First-principles data

Crystal & Symmetry & Case & Functional & Remark & E(ε) − E(0) [meV/atom] & Average in-plane normal stress (+ tensile, − compressive) [GPa] \\
\hline
NaLiI6O16 & P-4, No. 81 & +1.6% biaxial strain in the (100) plane, other dimensions held & PET-OMat-S (machine-learned potential) & doubtful: the cells may differ in a second way, such as a distortion that only some of them made, so their differences needn't come from the stated change & -0.699 & 0.360 \\
YTiGe & P4/nmm, No. 129 & +1.2% biaxial strain in the (001) plane & MACE-MPA-0 (machine-learned potential) & - & 3.216 & 2.020 \\